DFT results

| crystal | method | remark | stacking fault energy [J/m²] |
|---|---|---|---|
| extrinsic stacking fault on (1 1 1) with displacement vector 1/6[1 1 -2] on each of two planes in fcc Al | RPBE | not checked against measurements | 0.109 |